First-principles data

formula & system & theory & remark & result \\
\hline
Te-site Ga in free-standing 2H-MoTe2 single layer & - & r2SCAN+rVV10 & such values missed their lab check & transition level above valence band (+1/0) -0.18 eV; transition level below conduction band (+1/0) 1.35 eV; transition level relative to the vacuum level (+1/0) -5.25 eV; transition level above valence band (0/-1) 0.55 eV; transition level below conduction band (0/-1) 0.63 eV; transition level relative to the vacuum level (0/-1) -4.53 eV \\
2L WSSe (SWSe–SeWS, AbA BcB stacking) & sites lettered from the bottom, anions in capitals & rev-vdW-DF2 & not checked against measurements & valence band maximum relative to the vacuum above -5.909 eV; conduction band minimum relative to the vacuum above -4.475 eV \\
Mo(NH2)F3* on the Mo/N-terminated β-Mo2N(001) surface & - & RPBE//rev-vdW-DF2 & the same calculation in rev-vdW-DF2 missed its lab check & formation energy (against Mo(s), HF(g), NH3(g) and H2(g)) -3.49 eV \\
hydroxylated α-Al2O3(0001), with 15.3 bridging OH per nm² & band of the umbrella of CH3 bonded to Si (3 modes per cell) at the reacting site after the step O-H* + SiMe3Cl → O-SiMe3* + HCl, 1.4 nm² cell & rev-vdW-DF2 & such values missed their lab check in r2SCAN+rVV10; the product may have lower forms & harmonic wavenumber (intensity-weighted mean) 1217 cm-1 \\